RPBE ΔSCF on r2SCAN+rVV10 geometries gives a C atom (in CO; bonded to O, and to Co of the surface) of the adsorbed product of the step CCTBA → CO* + C11H10Co2O5* (CCTBA dissociates at its Co-C bond) on bare Co(0001) slab (coverage = 1.19/nm2) (remark: its lab check passed, but had no case like this; the product may have lower forms) a core-level C 1s binding energy (from the Fermi level, calibrated to one measured line) of 285.55 eV.
rev-vdW-DF2 on r2SCAN+rVV10 geometries gives one CO2 molecule in GeSe2 with an amorphous structure (bottleneck geometry for a single cell: centre to nearest atom of the empty glass 2.42 Å, shortest guest–glass separation O···Se 2.83 Å) (remark: not checked against measurements; a learned potential made the glass) a barrier to permeation (highest point of the easiest path through the glass, relative to the free gas) of 0.75 eV and a barrier to diffusion (highest point of the easiest path through the glass, relative to the lowest site) of 0.92 eV.
r2SCAN+rVV10 gives the band of the Si-O stretch of OH bonded to Si (2 modes per cell) at the reacting site before the step Hf-O-H* + InMe3 → Hf-O-InMe2* + CH4 (earlier: HfCl4 binds at O-H and loses Cl as HCl, then H2O replaces the grafted group's Cl with OH, releasing HCl (three times)) on (101)-oriented alpha-cristobalite SiO2 with 4.9 Q3 Si-OH surface sites per nm² (in-plane cell area of 1.6 nm²) a mean length of the stretching bonds of 1.615 Å, a Cartesian force constant between the bond's two atoms (along the bond) of 28.1 eV/Å² and a share of the named motion in the band of 68 %.
r2SCAN with a full core hole gives the O atom (of those within 4 Å) whose 1s level changes most at an O vacancy (charge 0) in amorphous In-Ga-Zn oxide (In:Ga:Zn = 3:1:1) (remark: such values missed their lab check; a learned potential made the glass; some sites may ionize in a larger cell; some sites aren't minima in HSE06; some sites include a lasting rearrangement of the glass) a shift of the onset of the O K-edge absorption (relative to the same atom without the defect, mean over 31 sites) of -0.33 eV, a shift of the onset of the O K-edge absorption (relative to the same atom without the defect, lowest of 31 sites) of -0.95 eV, a shift of the onset of the O K-edge absorption (relative to the same atom without the defect, highest of 31 sites) of 0.22 eV, a scatter (1σ) of the shift of the onset of the O K-edge absorption (over 31 sites) of 0.27 eV, a shift of the onset of the O K-edge absorption (relative to the same atom without the defect, mean over the 3 sites where it's bonded to 2 In and 1 Ga) of -0.47 eV and a shift of the onset of the O K-edge absorption (relative to the same atom without the defect, mean over the 3 sites where it's bonded to 2 In, 1 Ga and 1 Zn) of -0.30 eV.
r2SCAN+rVV10 gives Ti4Ba5O13 (Fmm2) (remark: this method missed its lab check) a computed band gap of 2.58 eV.
r2SCAN+rVV10 predicts that a shorted capacitor of polar (Pca21) Hf0.5Zr0.5O2 (001) between O-ended IrO2(100) electrodes (8 cation planes thick, ordered alloy, rutile IrO2 strained to fit the film, abrupt single-domain model, polarization counted from cubic fluorite, with 1 O added for each outermost cation at its top interface, polarized toward the top interface) (remark: not checked against measurements; carriers spilled into the film in r2SCAN+rVV10, so barriers and fields reflect a pinned band edge, not the interface) has an out-of-plane electric field in the film (negative if it opposes the polarization) of 7.8 MV/cm.
LAK on r2SCAN geometries gives an O atom (bonded to 1 Ga and 3 Zn; 3.04 Å from the defect) at interstitial H (charge -1; as a hydroxyl; nearest metals Ga at 2.2 Å, Ga at 2.5 Å, Zn at 2.6 Å, Zn at 2.6 Å and Zn at 2.9 Å) in amorphous Ga-Zn oxide (Ga:Zn = 1:5) (remark: such values missed their lab check; a learned potential made the glass; it may ionize in a larger cell; metals trap two of the electrons, and in HSE06 such forms are almost never as stable as charge +1) a quadrupole coupling C_Q of ¹⁷O of 3.01 MHz.
rev-vdW-DF2 gives an ordered monolayer of the phosphonic acid C7H9O3P (R-PO(OH)2 → RPO3H* + ½ H2, R = benzyl) on bare NiAl(110) surface (remark: not checked against measurements; a small difference, which magnifies errors) a reaction energy per added molecule (on going from 3.46 to 4.33 per nm², negative if favourable) of -2.4 eV.
HISS predicts that a Ge vacancy with added 4 H near the interface of pseudomorphic Si0.5Ge0.5 on Si(001) (d_int = 3.5 Å (in Si0.5Ge0.5, from interface #1)) (remark: one site in one model; not checked against measurements) has a binding energy (positive if bound) relative to 4 free H atoms (Fermi level at mid-gap of Si0.5Ge0.5) of 11.72 eV and a binding energy (positive if bound) relative to 4 free H atoms (Fermi level at the CBM of Si0.5Ge0.5) of 10.92 eV.
r2SCAN + T-matrix predicts that Pt replacing C (Pt_C) in 3C-SiC (F-43m) (net charge: +1, unpaired electrons: 1) (remark: not checked against measurements; the defect's scattering is probably a little low; a charged defect's resonance can depend on the cell's size; leaves out scattering by the defect's spin or reorientation) has a lowest resonant phonon-scattering frequency (sharp or broad, from the scattering phase shifts) of 2.6 THz.
BEEF-vdW on rev-vdW-DF2 geometries gives an ordered monolayer of the amine C12H27N (R-NH2 → RNH2*, R = dodecyl) on adsorbate-free Au(111) surface (molecules packed at 5.49 per nm², 2 to a cell) (remark: not checked against measurements; without the herringbone reconstruction) a work function of the uncoated surface of 5.37 eV.
RPBE-D3//r2SCAN+rVV10 gives acetylacetone (enol) adsorbed on fluorinated bixbyite Y2O3(111), with 9.3 F per nm² (coverage 0.52 per nm², reacted: split into C5H7O2 (on Y) and H (on O), 1 O-H bond opened) (remark: not checked against measurements; one of several forms of this termination; other products may be lower) a reactive adsorption energy from the gas (negative if exothermic) of -1.14 eV.
LAK on r2SCAN geometries predicts that Zn2SnO4 (P4122) with W at 3.1×10²¹ cm⁻³ on 25% of Sn sites (neutral dopants in a periodic supercell, undoped r2SCAN lattice parameters, without SOC) (remark: not checked against measurements; one dopant per cell can't show mixed charge states; dopant states pin the Fermi level, so the carrier count is an estimate) has a number of free electrons per dopant of 0.02.
ωB97M-V/SMD//B3LYP-D4 gives the aqueous cleavage of the Si-O bond of Si(OH)2F-OSi(OH)3 (a cluster model of SiO2) by H3PO4 (6 further explicit waters, etchant at 1 mol/L, associative path) (remark: this method missed its lab check; the change with temperature is unreliable) a Gibbs energy barrier at 80 °C (largest rise from the reactants or any minimum reached first) of 72.0 kJ/mol, a log10 of the Eyring rate per bond in s⁻¹ (80 °C, 1 mol/L of etchant) of 2.2, a Gibbs energy barrier at 160 °C (largest rise from the reactants or any minimum reached first) of 93.5 kJ/mol and a log10 of the Eyring rate per bond in s⁻¹ (160 °C, 1 mol/L of etchant) of 1.7.
rev-vdW-DF2 gives an ordered monolayer of the phosphonic acid C2H7O3P (R-PO(OH)2 → RPO3H* + ½ H2, R = ethyl) on adsorbate-free Ni(111) surface (molecules packed at 3.21 per nm², 1 to a cell) (remark: not checked against measurements) a reaction energy per molecule (from the uncoated surface and the gas, negative if favourable) of -1.56 eV, a reaction energy per area (from the uncoated surface and the gas, negative if favourable) of -5.0 eV/nm² and a work function of the uncoated surface of 5.36 eV.
r²SCAN predicts that a free-standing 0.47 nm diameter [10-10] nanowire of Ni2Al3 (P-3m1) (9 atoms per repeat, as Al5Ni4, 300 K, current along the wire) (remark: not checked against measurements; partly reconstructed from the ideal cut; magnetic here, unlike the bulk, perhaps spuriously; functionals differ widely on its moments; its moments gain little, and may vanish with more k-points; very sensitive to the Fermi level) has a ballistic conductance of 1.59 G₀, a ballistic conductance per cross-sectional area of 0.704 ×10¹⁵ S/m², a ratio to the bulk's ballistic conductance per area of 1.22, a ratio to the bulk's conductivity (at the same constant relaxation time) of 0.826 and a share of the ballistic conductance in the majority spin channel of 46 %.
r²SCAN gives an O atom (bonded to 2 In and 2 Ga; 3.02 Å from the defect) at interstitial H (charge +1; as a hydroxyl; nearest metals Ga at 2.4 Å, In at 2.6 Å, In at 2.7 Å, In at 3.0 Å and Ga at 3.1 Å) in In-Ga-O in the amorphous phase (In:Ga at. ratio 1:2) (remark: such values missed their lab check; a learned potential made the glass) a quadrupole coupling C_Q of ¹⁷O of 3.16 MHz and a field-gradient asymmetry η of 0.40.
optB88-vdW//rev-vdW-DF2 predicts that the decomposition of surface-bound CH3OH to surface-bound CH3O and H on Mo(110) with 1.8 coadsorbed CH2CHCHCH2 per nm² (in-plane cell area 1.12 nm²) (remark: the same calculation in rev-vdW-DF2 missed its lab check on clean surfaces' barriers; the layer has a lower arrangement that the search missed) has an activation barrier from the adsorbed reactant of 0.15 eV, a reverse activation barrier from the separately adsorbed products of 1.83 eV and an energy of the transition state less that on the clean surface, both relative to the gas of -0.02 eV.
binary-encounter-Bethe (BEB) theory on G0W0 levels//ωB97X-D3(BJ) gives gaseous GaMe2(CH2Ph) (name: (benzyl)dimethylgallium) (remark: this method missed its lab check) a peak total electron-impact ionization cross section of 27.0 Å².
r2SCAN on HSE06 geometries gives the complex formed by substitutional O and substitutional Mg (O_C–Mg_C) in diamond (C) (charge -1, spin 1/2, about Cs symmetry, nucleus: C with 3 C at 1.48 to 1.50 Å and 1 Mg at 2.55 Å, with the most spin) (remark: in a test radical the isotropic part was over 25% off the all-electron value) an isotropic ¹³C hyperfine coupling a of 198 MHz and an axial ¹³C hyperfine coupling b (A∥ = a + 2b) of 80.0 MHz.
r2SCAN+rVV10//rev-vdW-DF2 predicts that the reaction Cu(P(CH3)3)(Cp)* → Cu(P(CH3)3)* + (Cp)* on Al/Cu-terminated θ-CuAl2(101) (remark: the same calculation in rev-vdW-DF2 missed its lab check; the saddle has no imaginary mode on a rigid slab) has an energy of the transition state relative to the gas-phase reactant of -1.89 eV.
r2SCAN+rVV10 gives the reaction In(CH3)3(g) → In(CH3)2* + CH3* (dissociative adsorption) at the two atoms of one dimer (bare As and bare As) on clean c(4×4)β-reconstructed AlAs(001) surface (middle dimer of its block, 1.28 nm² cell) (remark: its k-points omit Γ, so the gap may be too wide) a highest occupied level of the slab (before the step, relative to vacuum) of -5.33 eV and a lowest unoccupied level of the slab (before the step, relative to vacuum) of -4.15 eV.
binary-encounter-Bethe (BEB) theory on G0W0 levels//ωB97X-D3(BJ) predicts that gaseous InMeCl (name: chloro(methyl)indium) (remark: not checked against measurements) has a total electron-impact ionization cross section at 70 eV of 11.5 Å², a total electron-impact ionization cross section at 100 eV of 11.1 Å², a total electron-impact ionization cross section at 200 eV of 8.77 Å², a total electron-impact ionization cross section at 500 eV of 5.22 Å² and a total electron-impact ionization cross section at 1000 eV of 3.20 Å².
HSE06 ΔSCF on r2SCAN+rVV10 geometries predicts that a surface Hf atom (bonded to 3 O, 4 F and H; 2.1 Å below the adsorbate-free surface's top heavy atom) beside intact adsorbed SiH2(NHtBu)2 on fluorinated (-111) facet of m-HfO2 (θ_F = 18.3 nm⁻²) (coverage = 0.76/nm2) (remark: its lab check passed, but had no case like this; the surface is metastable, as it has a lower form; its calibration, in a metal, may not carry over; a bond of the surface opens; less sure, as electrons probably drifted into a level that the hole pulls down; less sure for a transition metal in a compound) has a core-level Hf 4f7/2 binding energy (from the vacuum level of the adsorbate-free surface, calibrated to one measured line) of 24.52 eV.